Simulation summary

hybrid DFT (HSE06) run on hexagonal gallium nitride, Pt_Ga defect, charge +1, spin 1, about Cs symmetry, nucleus: Ga with 4 N at 1.93 to 1.96 Å, 3.22 Å from the atom with the most spin (remark: the ground state is unsure; the isotropic part lacks core polarization) finished: gallium-69 contact hyperfine constant = -19.1 MHz, dipolar hyperfine coupling T(⁶⁹Ga) (A∥ = A_iso + 2T) = 0.66 MHz